First-principles data

When polar o-ZrO2 co-doped on the cation sublattice with Al (6.25%) and W (3.12%) (zero stress, single Zr29Al2WO64 SQS, homogeneous polarization switching via Pbcm, O ions crossing the cation planes) is calculated with DFT-r2SCAN (remark: not checked against measurements), the ΔE_sw (switching barrier) is 151.5 meV per formula unit, the energy of the switched state referenced to the as-built state, dopants staying on the same sites is 5.4 meV per formula unit and the P_s along c (ΔP/2) is 85.0 μC cm⁻².

When polar orthorhombic HfO2 (No. 29) with 3.12% of the anions replaced by N and 1.56% of the O sites vacant to balance charge ((111) film at +2% biaxial strain, Hf32O61N2 cell, lowest unconstrained path found for polarization reversal in 32 formula units) is calculated with r²SCAN+rVV10 (remark: not checked against measurements), the ΔE_sw (switching barrier) is 37.1 meV per formula unit.

When polar orthorhombic (Pca21) Hf0.5Zr0.5O2 with Ba on 3.12% of the cation sites and compensating vacancies on 1.56% of the O sites (0% biaxially strained (111) film, disorder represented by a single Zr16Hf15BaO63 SQS, concerted polarization flip, polar and spacer layers exchanging roles) is calculated with DFT (LDA) (remark: not checked against measurements), the ΔE_sw (switching barrier) is 62.8 meV per formula unit, the energy of the switched state referenced to the as-built state, dopants staying on the same sites is 30.6 meV per formula unit and the P_s along c (ΔP/2) is 52.0 μC cm⁻².

When polar orthorhombic (Pca21) HfO2 with Al on 6.25% of the cation sites and Nb on 6.25% of the cation sites ((001) film at 0% biaxial strain, one quasi-random Hf28Al2Nb2O64 cell, uniform polarization reversal with oxygen crossing the cation planes, through Pbcm) is calculated with r²SCAN+rVV10 (remark: not checked against measurements), the ΔE_sw (switching barrier) is 160.4 meV per formula unit, the energy of the switched state referenced to the as-built state, dopants staying on the same sites is 2.9 meV per formula unit and the P_s along c (ΔP/2) is 73.6 μC cm⁻².

We ran DFT-r2SCAN on polar orthorhombic (Pca21) Hf0.75Zr0.25O2 with Sc on 6.25% of the cation sites and compensating vacancies on 1.56% of the O sites (0 GPa, one Hf23Zr7Sc2O63 quasirandom supercell, spatially uniform +P to −P switching, tetragonal pathway) (remark: not checked against measurements) and found that its ΔE_sw (switching barrier) is 57.6 meV per formula unit, its energy of the switched state referenced to the as-built state, dopants staying on the same sites is 6.2 meV per formula unit and its P_s along c (ΔP/2) is 48.7 μC cm⁻².

We ran HSE06 on r²SCAN+rVV10 geometries on polar orthorhombic (Pca21) HfO2 with Gd on 6.25% of the cation sites and compensating vacancies on 1.56% of the O sites (-1% biaxially strained (111) film, disorder represented by a single Hf30Gd2O63 SQS, concerted polarization flip, polar and spacer layers exchanging roles) (remark: not checked against measurements) and found that its ΔE_sw (switching barrier) is 60.2 meV per formula unit.

When the noncentrosymmetric orthorhombic Pca2₁ polymorph of Hf0.5Zr0.5O2 (film orientation (101), biaxial strain +1%, one Hf16Zr16O64 SQS, switching path: uniform, via Pbcm, oxygen through the cation planes) is calculated with DFT-r2SCAN (remark: not checked against measurements), the ΔE_sw (switching barrier) is 180.3 meV per formula unit and the P_s along c (ΔP/2) is 69.9 μC cm⁻².

When polar orthorhombic (Pca21) Hf0.25Zr0.75O2 with Sc on 6.25% of the cation sites and compensating vacancies on 1.56% of the O sites (zero stress, single Zr23Hf7Sc2O63 SQS, homogeneous polarization switching via Pbcm, O ions crossing the cation planes) is calculated with DFT-PBEsol (remark: not checked against measurements), the ΔE_sw (switching barrier) is 141.5 meV per formula unit, the energy of the switched state referenced to the as-built state, dopants staying on the same sites is 1.5 meV per formula unit and the P_s along c (ΔP/2) is 66.3 μC cm⁻².

We ran DFT-r2SCAN on ZrO2:(V,N) in the polar Pca2₁ phase, 6.25% cation-site V and 3.12% anion-site N (stress-free boundary conditions, one quasirandom Zr30V2O62N2 simulation cell, whole-cell polarization switching that swaps polar and spacer layers) (remark: not checked against measurements) and found that its ΔE_sw (switching barrier) is 24.5 meV per formula unit, its energy of the switched state referenced to the as-built state, dopants staying on the same sites is 15.1 meV per formula unit and its P_s along c (ΔP/2) is 40.9 μC cm⁻².

When polar o-Hf0.5Zr0.5O2 co-doped on the cation sublattice with Sr (3.12%) and Ta (6.25%) (zero stress, single Zr15Hf14Ta2SrO64 SQS, homogeneous polarization switching via Pbcm, O ions crossing the cation planes) is calculated with DFT-r2SCAN (remark: not checked against measurements), the ΔE_sw (switching barrier) is 151.3 meV per formula unit, the energy of the switched state referenced to the as-built state, dopants staying on the same sites is -1.2 meV per formula unit and the P_s along c (ΔP/2) is 68.4 μC cm⁻².

When polar orthorhombic (Pca21) HfO2 with Ca on 6.25% of the cation sites and Nb on 12.5% of the cation sites (stress-free, one quasi-random Hf26Nb4Ca2O64 cell, lowest unconstrained path found for polarization reversal in 32 formula units) is calculated with DFT (LDA) (remark: not checked against measurements), the ΔE_sw (switching barrier) is 42.4 meV per formula unit.

When Na/Al co-substituted wurtzite ZnO with cation-site fractions of 25% Na and 25% Al (0 GPa, one Zn24Na12Al12O48 quasirandom supercell, spatially uniform +P to −P switching through P6_3/mmc) is calculated with DFT-PBEsol (remark: not checked against measurements), the ΔE_sw (switching barrier) is 52.7 meV per formula unit, the energy of the switched state referenced to the as-built state, dopants staying on the same sites is -9.5 meV per formula unit and the P_s along c (ΔP/2) is 79.0 μC cm⁻².

We ran DFT-PBEsol on polar o-ZrO2 co-doped on the cation sublattice with Ge (3.12%) and Sn (3.12%) (0 GPa, one Zr30GeSnO64 quasirandom supercell, spatially uniform +P to −P switching, tetragonal pathway) (remark: not checked against measurements) and found that its ΔE_sw (switching barrier) is 26.2 meV per formula unit, its energy of the switched state referenced to the as-built state, dopants staying on the same sites is 3.7 meV per formula unit and its P_s along c (ΔP/2) is 49.0 μC cm⁻².

We ran DFT (LDA) on wurtzite Al0.75Sc0.25N with substitutional Be (8.33% of cations) and substitutional O (8.33% of anions) (0 GPa, one Al32Sc12Be4N44O4 quasirandom supercell, spatially uniform +P to −P switching through P6_3/mmc) (remark: not checked against measurements) and found that its ΔE_sw (switching barrier) is 75.3 meV per formula unit, its energy of the switched state referenced to the as-built state, dopants staying on the same sites is 0.0 meV per formula unit and its P_s along c (ΔP/2) is 113.4 μC cm⁻².

When polar o-Hf0.5Zr0.5O2 co-doped on the cation sublattice with Ge (6.25%) and Ti (6.25%) (zero stress, single Hf14Zr14Ge2Ti2O64 SQS, homogeneous polarization switching via Pbcm, O ions crossing the cation planes) is calculated with DFT-r2SCAN (remark: not checked against measurements), the ΔE_sw (switching barrier) is 161.9 meV per formula unit, the energy of the switched state referenced to the as-built state, dopants staying on the same sites is 0.0 meV per formula unit and the P_s along c (ΔP/2) is 85.9 μC cm⁻².

We ran DFT-r2SCAN on Sr/Si co-substituted wurtzite AlN with cation-site fractions of 12.5% Sr and 12.5% Si (zero pressure, single Al36Sr6Si6N48 SQS realization, lowest switching path found with all atoms free to move independently, 48 f.u.) (remark: not checked against measurements) and found that its ΔE_sw (switching barrier) is 55.5 meV per formula unit.

We ran DFT-r2SCAN on polar orthorhombic (Pca21) Hf0.5Zr0.5O2 with Sr on 3.12% of the cation sites and compensating vacancies on 1.56% of the O sites ((001)-oriented film at +1% biaxial strain, single Zr16Hf15SrO63 special quasirandom structure, lowest unconstrained polarization-switching path found for 32 formula units) (remark: not checked against measurements) and found that its ΔE_sw (switching barrier) is 23.0 meV per formula unit.

We ran HSE06 on r²SCAN+rVV10 geometries on polar orthorhombic (Pca21) HfO2 with Y on 6.25% of the cation sites and H on 3.12% of the anion sites (stress-free, one quasi-random Hf30Y2O62H2 cell, uniform polarization reversal with oxygen crossing the cation planes, through Pbcm) (remark: not checked against measurements) and found that its ΔE_sw (switching barrier) is 188.5 meV per formula unit.

When polar orthorhombic (Pca21) ZrO2 with Be on 3.12% of the cation sites and compensating vacancies on 1.56% of the O sites (ε = 0% (biaxial), (001) film, Zr31BeO63 SQS supercell, uniform P reversal along the tetragonal-mediated path) is calculated with DFT-PBEsol (remark: not checked against measurements), the ΔE_sw (switching barrier) is 20.9 meV per formula unit, the energy of the switched state referenced to the as-built state, dopants staying on the same sites is 3.5 meV per formula unit and the P_s along c (ΔP/2) is 49.2 μC cm⁻².

We ran DFT-PBEsol on Ca/Si co-substituted wurtzite GaN with cation-site fractions of 16.7% Ca and 16.7% Si ((0001)-oriented film at -2% biaxial strain, single Ga32Ca8Si8N48 special quasirandom structure, lowest unconstrained polarization-switching path found for 48 formula units) (remark: not checked against measurements) and found that its ΔE_sw (switching barrier) is 80.9 meV per formula unit.

When polar o-HfO2 co-doped on the cation sublattice with Y (6.25%) and Nb (6.25%) ((001)-oriented film at -2% biaxial strain, single Hf28Y2Nb2O64 special quasirandom structure, lowest unconstrained polarization-switching path found for 32 formula units) is calculated with HSE06 on r²SCAN+rVV10 geometries (remark: not checked against measurements; the path passes a structure below both polar states), the ΔE_sw (switching barrier) is 33.6 meV per formula unit.

When Zn/Hf co-substituted wurtzite AlN with cation-site fractions of 8.33% Zn and 8.33% Hf ((0001)-oriented film at -2% biaxial strain, single Al40Zn4Hf4N48 special quasirandom structure, lowest unconstrained polarization-switching path found for 48 formula units) is calculated with HSE06 on r²SCAN+rVV10 geometries (remark: not checked against measurements), the ΔE_sw (switching barrier) is 90.0 meV per formula unit.

When polar orthorhombic (Pca21) ZrO2 with In on 6.25% of the cation sites and compensating vacancies on 1.56% of the O sites (film orientation (111), biaxial strain +2%, one Zr30In2O63 SQS, switching path: uniform, via Pbcm, oxygen through the cation planes) is calculated with DFT-PBEsol (remark: not checked against measurements), the ΔE_sw (switching barrier) is 166.9 meV per formula unit, the energy of the switched state referenced to the as-built state, dopants staying on the same sites is 12.5 meV per formula unit and the P_s along c (ΔP/2) is 70.8 μC cm⁻².

We ran DFT (LDA) on titanium-doped ZrO2 in the polar Pca2_1 phase, Ti on 12.5% of cation sites (-2% biaxially strained (001) film, disorder represented by a single Zr28Ti4O64 SQS, concerted polarization flip, polar and spacer layers exchanging roles) (remark: not checked against measurements) and found that its ΔE_sw (switching barrier) is 42.9 meV per formula unit, its energy of the switched state referenced to the as-built state, dopants staying on the same sites is 0.9 meV per formula unit and its P_s along c (ΔP/2) is 64.6 μC cm⁻².

We ran DFT (LDA) on polar orthorhombic (Pca21) Hf0.25Zr0.75O2 with Sc on 12.5% of the cation sites and compensating vacancies on 3.12% of the O sites (0 GPa, one Zr21Hf7Sc4O62 quasirandom supercell, spatially uniform +P to −P switching, tetragonal pathway) (remark: not checked against measurements; probably an upper bound) and found that its ΔE_sw (switching barrier) is 11.6 meV per formula unit.

We ran DFT-PBEsol on polar o-ZrO2 co-doped on the cation sublattice with Ba (6.25%) and Nb (12.5%) (stress-free boundary conditions, one quasirandom Zr26Nb4Ba2O64 simulation cell, whole-cell polarization switching that swaps polar and spacer layers) (remark: not checked against measurements) and found that its ΔE_sw (switching barrier) is 32.9 meV per formula unit, its energy of the switched state referenced to the as-built state, dopants staying on the same sites is -6.8 meV per formula unit and its P_s along c (ΔP/2) is 49.7 μC cm⁻².

We ran DFT (LDA) on Mg/Ti co-substituted wurtzite AlN with cation-site fractions of 16.7% Mg and 16.7% Ti (biaxially strained (+3%) (0001) film, single Al32Mg8Ti8N48 SQS, coherent polarization reversal through the layered hexagonal phase) (remark: not checked against measurements) and found that its ΔE_sw (switching barrier) is 34.6 meV per formula unit, its energy of the switched state referenced to the as-built state, dopants staying on the same sites is -2.8 meV per formula unit and its P_s along c (ΔP/2) is 101.7 μC cm⁻².

When cerium-doped HfO2 in the polar Pca2_1 phase, Ce on 12.5% of cation sites (ε = +2% (biaxial), (111) film, Hf28Ce4O64 SQS supercell, uniform P reversal along the tetragonal-mediated path) is calculated with HSE06 on r²SCAN+rVV10 geometries (remark: not checked against measurements), the ΔE_sw (switching barrier) is 44.1 meV per formula unit.

We ran DFT (LDA) on Be/Ti co-substituted wurtzite GaN with cation-site fractions of 12.5% Be and 12.5% Ti (0 GPa, one Ga36Be6Ti6N48 quasirandom supercell, spatially uniform +P to −P switching through P6_3/mmc) (remark: not checked against measurements) and found that its ΔE_sw (switching barrier) is 328.1 meV per formula unit, its energy of the switched state referenced to the as-built state, dopants staying on the same sites is 1.3 meV per formula unit and its P_s along c (ΔP/2) is 136.4 μC cm⁻².

When wurtzite GaN with In on 16.7% of the cation sites ((0001) film at -3% biaxial strain, one quasi-random Ga40In8N48 cell, lowest unconstrained path found for polarization reversal in 48 formula units) is calculated with DFT (LDA) (remark: not checked against measurements), the ΔE_sw (switching barrier) is 136.0 meV per formula unit.

When polar o-HfO2 co-doped on the cation sublattice with Sc (9.38%) and V (9.38%) (zero pressure, single Hf26Sc3V3O64 SQS realization, lowest switching path found with all atoms free to move independently, 32 f.u.) is calculated with HSE06 on r²SCAN+rVV10 geometries (remark: not checked against measurements), the ΔE_sw (switching barrier) is 16.2 meV per formula unit.

We ran DFT (LDA) on polar orthorhombic (Pca21) HfO2 with Sc on 6.25% of the cation sites and compensating vacancies on 1.56% of the O sites ((001) film at -2% biaxial strain, one quasi-random Hf30Sc2O63 cell, uniform polarization reversal with oxygen crossing the cation planes, through Pbcm) (remark: not checked against measurements) and found that its ΔE_sw (switching barrier) is 141.3 meV per formula unit, its energy of the switched state referenced to the as-built state, dopants staying on the same sites is 1.6 meV per formula unit and its P_s along c (ΔP/2) is 67.0 μC cm⁻².